Calculated properties

At the r2SCAN+rVV10 level, ordered Cs0.5Rb0.5InI4 in R-3 shows a formation energy relative to the convex hull of 18 meV atom⁻¹, a cohesive energy of 2.56 eV atom⁻¹, a D_calc of 4.24 g cm⁻³ and a formation energy E_f calculated with spin–orbit coupling (SOC) of -1.009 eV atom⁻¹.
According to r2SCAN+rVV10, TiNb2Se6 in C2/m has a plasma frequency of 3.35 eV, an rms band velocity at the Fermi level of 4.11 ×10⁵ m/s, a ρλ of 19.0 ×10⁻¹⁶ Ω m², a minimum plasma energy ħω_p of 1.47 eV, an ωp,max of 4.16 eV and a resistivity–mean free path product along the best axis of 12.5 ×10⁻¹⁶ Ω m².
At the DFT (r2SCAN) level, Mg4Cu2In5 in P2/m (remark: metallic, and in good metals electrons carry most of the heat) shows a K/μ of 2.58, a longitudinal sound velocity vL of 3.75 km/s, a vt of 1.90 km/s, an average acoustic velocity of 2.13 km/s, a Debye temperature (ΘD) of 231 K and a minimum lattice contribution to the thermal conductivity of 0.56 W m-1 K-1.
At the DFT (r2SCAN) level, YVGe in P4/nmm shows a heat of formation of -0.7 eV atom⁻¹.
According to DFT (r2SCAN), LaCoCuAl5 in Imm2 has a wavelength of the dip in reflectivity of 750 nm and a reflectance at the dip of 52 %.
At the DFT (r2SCAN) level, La3YMg in C2/m shows a plasma frequency of 2.10 eV, an rms band velocity at the Fermi level of 2.62 ×10⁵ m/s, a ρλ of 31.3 ×10⁻¹⁶ Ω m², a minimum plasma energy ħω_p of 1.73 eV, an ωp,max of 2.58 eV and a resistivity–mean free path product along the best axis of 22.9 ×10⁻¹⁶ Ω m².
At the DFT (r2SCAN) level, Ba2Y(BO3)2Cl in P21/m shows a modulus of elasticity in shear of 32.3 GPa, a tensile modulus of 84.7 GPa, a Poisson ratio of 0.31, a D_calc of 4.47 g cm⁻³, a bulk modulus B of 70.9 GPa and a Ranganathan–Ostoja-Starzewski anisotropy index of 1.8.
According to r2SCAN+rVV10, C21H12F3NO3 in P-1 has a H–O nearest-neighbor distance of 1.03 angstrom, a C–H nearest-neighbor distance of 1.08 angstrom, a C–O nearest-neighbor distance of 1.21 angstrom, a C–N nearest-neighbor distance of 1.31 angstrom, a C–F nearest-neighbor distance of 1.34 angstrom and a nearest-neighbour spacing d(C–C) of 1.35 angstrom.
According to r2SCAN shifted to the HSE06 gap, CeAg2Sc2S6 in C2/m has a refractive index extrapolated to infinite wavelength of 2.65, a high-frequency dielectric constant of 7.05, a refractive index at a wavelength of 589 nm of 3.12, a birefringence in the long-wavelength limit of 0.141, a Δn(589 nm) of 0.292 and a threshold energy for direct absorption of 1 per micrometer of 2.07 eV.
According to hybrid DFT (HSE06), LiNbFeSn in F-43m has a calculated minimum direct energy gap of 1.77 eV, a calculated energy gap including spin-orbit interaction of 1.16 eV and a calculated minimum vertical band gap in the presence of SOC of 1.64 eV.
According to DFT (r2SCAN), Np-237 Mossbauer data on AgBi2NpO8 in P-1 has an isomer shift (IS) at the Np site relative to NpAl2 of -75 mm/s.
According to DFT (r2SCAN), UFeAs2 in P4/nmm has a plasma frequency of 2.08 eV, an rms band velocity at the Fermi level of 3.81 ×10⁵ m/s, a ρλ of 50.5 ×10⁻¹⁶ Ω m², a minimum plasma energy ħω_p of 0.56 eV, an ωp,max of 2.52 eV and a resistivity–mean free path product along the best axis of 34.8 ×10⁻¹⁶ Ω m².
According to DFT (r2SCAN), TmHg in Pm-3m has a ratio of absorption cross-section to particle volume for a small sphere suspended in water at wavelengths of 400 to 700 nm of 16 μm²/μm³ and a ratio of absorption cross-section to particle volume for a small sphere suspended in water at wavelengths of 700 to 1350 nm of 7.9 μm²/μm³.
At the r2SCAN+rVV10 level, Rb4OIBr in Cmcm shows an average Bader volume of Rb of 29.3 Å³, an average Bader volume of O of 19.8 Å³, an average Bader volume of I of 60.7 Å³ and an average Bader volume of Br of 51.4 Å³.
According to DFT (r2SCAN), Y3Ni2Rh2Si4 in Immm has a modulus of elasticity in shear of 70.0 GPa, a tensile modulus of 180 GPa, a Poisson ratio of 0.28, a D_calc of 6.16 g cm⁻³, a bulk modulus B of 137 GPa and a Ranganathan–Ostoja-Starzewski anisotropy index of 0.18.
According to DFT (r2SCAN), Na2ZnPt2O6 in C2/m has an electric field gradient Vzz at Na of -0.59 ×10²¹ V/m², an EFG asymmetry parameter η at the Na site of 0.04, a Na quadrupolar coupling constant CQ (absolute value) of 1.48 MHz, a highest-frequency Na NQR line of 0.739 MHz, an electric field gradient Vzz at Zn of 4.59 ×10²¹ V/m² and an EFG asymmetry parameter η at the Zn site of 0.69.